Crystal & System & Method & Remark & log10 of the forward rate constant in s⁻¹ at 200 °C & log10 of the forward rate constant in s⁻¹ at 300 °C & log10 of the forward rate constant in s⁻¹ at 400 °C & log10 kb (s⁻¹ per site, unit coverages) at 300 °C \\
\hline
the reaction Ru(tmm)(CO)* → Ru(tmm)* + CO* on Ru(0001) & tmm: trimethylenemethane & harmonic transition-state theory on r2SCAN+rVV10//rev-vdW-DF2 & the same calculation in rev-vdW-DF2 missed its lab check on barriers & 6.9 & 8.0 & 8.7 & 9.3 \\